Calculated properties

Formula & Space group & Method & Result \\
\hline
Fe$_{6}$Al$_{2}$C & #123 & MACE-MPA-0 (machine-learned potential) & G$_{VRH}$ 92.84 GPa; polycrystalline Young's modulus (Hill) 241.2 GPa; elastic stiffness coefficient c$_{11}$ 343.2 GPa; elastic stiffness coefficient c$_{12}$ 93.18 GPa; elastic stiffness coefficient c$_{13}$ 176.2 GPa; elastic stiffness coefficient c$_{33}$ 230.2 GPa \\
Mg2Zn2SeTe3 & Fmm2 & PBEsol & formation energy from the elements -0.67 eV/atom \\
Pt$_{7}$Cu & #225 & PET-OMat-S (machine-learned potential) & G$_{VRH}$ 54.97 GPa; polycrystalline Young's modulus (Hill) 152.0 GPa; elastic stiffness coefficient c$_{11}$ 264.9 GPa; elastic stiffness coefficient c$_{12}$ 192.2 GPa; elastic stiffness coefficient c$_{44}$ 72.56 GPa; Poisson's ratio (Voigt–Reuss–Hill average) 0.383 \\
SrEuTi$_{2}$O$_{6}$ & #225 & PBEsol & D(E$_{F}$) 0.428 states/eV per atom; spin polarization ratio near the Fermi energy 64.63 %; largest atomic spin magnetic moment 6.468 μB \\